Calculated properties

[scalar-relativistic r²SCAN] isolated neutral N–K atom pair, lowest electronic state found, relative to the separate atoms (remark: not checked against measurements): E_int at R = 0.35 Å = 893.7 eV, E_int at R = 0.4 Å = 646.5 eV, E_int at R = 0.45 Å = 484.6 eV, E_int at R = 0.5 Å = 372.1 eV, E_int at R = 0.6 Å = 220.5 eV, E_int at R = 0.7 Å = 126.3 eV
[harmonic transition-state theory on optB88-vdW//rev-vdW-DF2] dissociation step SiH(a) → H(a) + Si(a) on PtSi(011) (Si-terminated, b < a < c) (remark: the same calculation in rev-vdW-DF2 missed its lab check on barriers): 200 °C forward rate constant, log10(k/s⁻¹) = 8.8, 300 °C forward rate constant, log10(k/s⁻¹) = 9.6, 400 °C forward rate constant, log10(k/s⁻¹) = 10.1, common logarithm of the rate constant of the back reaction in s⁻¹ per site, at 300 °C and unit coverages = 6.8
[LAK on r²SCAN geometries] amorphous indium-gallium oxide (1:2 In:Ga), O atom (bonded to 2 In and 1 Ga; 3.60 Å from the defect) at an O vacancy (charge 0; the missing O was bonded to 2 In and 2 Ga; nearest metals Ga at 1.5 Å, In at 1.9 Å, In at 2.3 Å, Ga at 2.5 Å and Ga at 3.4 Å) (remark: such values missed their lab check; a learned potential made the glass): C_Q(¹⁷O) = 3.65 MHz
[B3LYP-D4/C-PCM with 12 explicit outer waters] aqueous [Ga(C4H4O4)(H2O)5]⁺, octahedral, singlet, ligand bound by 1 carboxyl O; ligand, in any protonation state: succinate: mean Ga–O_carboxyl distance = 1.979 angstrom, average Ga–OH₂ bond length = 2.003 angstrom, number of hydrogen bonds donated to outer-sphere water molecules = 7, n_HB accepted from outer-shell waters = 7
[r²SCAN+rVV10] tetragonal (P42/nmc) HfO2 with Gd on 6.25% of the cation sites and compensating vacancies on 1.56% of the O sites, clamped to the polar phase's (111) plane at 0% biaxial strain, in its own lowest orientation, one quasi-random Hf30Gd2O63 cell (remark: not checked against measurements; the tetragonal cell is distorted, and is tetragonal only on average): short lattice constant of the pseudocubic cell = 5.080 angstrom, intermediate pseudocubic lattice parameter = 5.095 angstrom, longest cell edge in the pseudocubic setting = 5.167 angstrom
[ωB97M-V//ωB97X-D3(BJ)] gaseous ZrCp2Me, name: bis(cyclopentadienyl)(methyl)zirconium (remark: a ground state's spin is unsure): Zr 4d weight in the excess-electron MO of the relaxed anion = 65 %, C 2p weight in the excess-electron MO of the relaxed anion = 23 %, Zr 5s weight in the excess-electron MO of the relaxed anion = 9 %, root-mean-square radius of the excess electron's orbital at the optimized anion geometry = 2.0 angstrom
[hybrid DFT (HSE06)] cubic Y2O3 in Ia-3, N on O's site, charge +3, spin 1, about C1 symmetry, nucleus: O with 4 Y at 2.24 to 2.35 Å, 2.94 Å from the atom with the most spin (remark: this charge is never the stable one): Fermi contact hyperfine coupling a_iso of ¹⁷O = -1.05 MHz, ¹⁷O dipolar hyperfine coupling T (A∥ = a_iso + 2T) = -1.29 MHz, ¹⁷O quadrupolar coupling constant C_Q = -0.81 MHz, asymmetry of the EFG tensor = 0.49, atomic spin population (Voronoi partitioning) = 0.012 electrons, p contribution to the site's PAW-sphere spin magnetisation = 0.010 electrons
[DFT (r2SCAN)] fluorine interstitial (F_i) in a-In-Ga-Zn-O with In:Ga:Zn = 5:1:6, at a site where it rests at charge -1 as a fluoride ion, with F bonded to Zn at 2.12 Å, In at 2.12 Å, Fermi level at the conduction band minimum, against ½F2 (remark: a learned potential made the glass; not checked against measurements; one site in one model): energy required to form the defect in charge state -1 = -2.82 eV
[r²SCAN+rVV10] wurtzite Zn0.67Mg0.33O:Ga with 12.5% cation-site substitution and 6.25% of cation sites vacant for charge compensation, stress-free, one quasi-random Zn23Mg16Ga6O48 cell: mean in-plane Born effective charge of O (plane normal to c) = -1.93 e, average Born effective charge of O, ∥ c = -1.99 e
[ωB97M-V//ωB97X-D3(BJ)] gas-phase dissociation InMe2Cl⁻ → InMeCl⁻ + CH3 (remark: not checked against measurements): ΔE of dissociation at 0 K = 1.41 eV
[optB88-vdW//rev-vdW-DF2] CHC* → CH* + C* on Rh(211) (remark: not checked against measurements): energy change of the surface reaction, each species adsorbed on its own = 0.11 eV
[DD-RSH-CAM] AlSb in F-43m, C on Al's site (remark: this method missed its lab check on levels): photoluminescence linewidth at 300 K for recombination of a valence-band hole with the defect in charge state -1 = 0.18 eV